First-principles data

formula & symmetry & case & theory & remark & result \\
\hline
Co & Fm-3m & step along [010] on the (100) surface, unreconstructed, one layer high, from the vicinal (301) surface with terraces 5.2 Å wide, for the Co atom with 11 neighbours within 2.94 Å & PBEsol & - & outward displacement from the bulk site (normal to the vicinal surface) 0.03 Å; mean change in its bond lengths from the bulk -0.8 %; centre of its occupied d states (relative to the Fermi level) -2.33 eV; atomic magnetic moment 1.65 μB \\
W & Im-3m & kink in the step along [1-11] on the (110) surface, unreconstructed, from the vicinal (11 7 -2) surface with kinks 7.3 Å apart and terraces 8.7 Å wide, for the W atom with 8 neighbours within 3.28 Å & PBEsol & - & outward displacement from the bulk site (normal to the vicinal surface) -0.18 Å; mean change in its bond lengths from the bulk -3.0 %; centre of its occupied d states (relative to the Fermi level) -2.29 eV \\
cubic Ir & Fm-3m & step-edge kink (close-packed B step with triangular microfacets) on the (111) facet, for the iridium atom having 6 neighbors in a 3.25 Å radius, on the unreconstructed high-index (17 19 9) face with one kink every 12.2 Å and 7.8 Å wide terraces & PBEsol & - & outward displacement from the bulk site (normal to the vicinal surface) -0.16 Å; mean change in its bond lengths from the bulk -3.3 %; centre of its occupied d states (relative to the Fermi level) -2.74 eV \\
(11-20)-oriented hexagonal TaN surface & P-62m & ε-phase structure, 15.6 Å slab, relaxed in the 1×1 cell, cut between atomic planes 1.58 Å apart, with N outermost on one side and Ta on the other, on the side cut with Ta outermost, for the outermost N atom & r²SCAN & may depend on the slab's thickness; r2SCAN probably overstates the clean faces' magnetism; the clean faces are a reconstruction, which may need heat to form & outward displacement from the bulk site 1.57 Å; lateral displacement from the bulk site 0.27 Å; Bader charge -1.65 e; shortest N-Ta distance 2.103 Å \\